sulfur interstitial impurity at the Σ75 asymmetric boundary in bcc molybdenum ((3 -4 0)/(2 -11 10), 52.2° misorientation), ML-potential energy ranking 2 of 93 (1 = lowest energy), solute loading 0.67 atoms per nm²
functional: r2SCAN
remark: not checked against measurements
segregation energy from its most stable site in bulk Mo (negative if bound): -3.02 eV